## Mg2Co2Ge in P4/mbm, In substituting for Ge, 25% In
PBEsol+DMFT results
maximum dynamically screened moment of a d shell in the paramagnetic state: 0.208 Bohr magnetons
largest instantaneous d-shell magnetic moment: 1.357 Bohr magnetons

## Nb2W3MoC6 in Pmm2, no. 25, phosphorus dopant on a carbon site (site 4 of 6), 8.33% P
PBEsol+DMFT results
maximum dynamically screened moment of a d shell in the paramagnetic state: 0.091 Bohr magnetons
largest instantaneous d-shell magnetic moment: 1.713 Bohr magnetons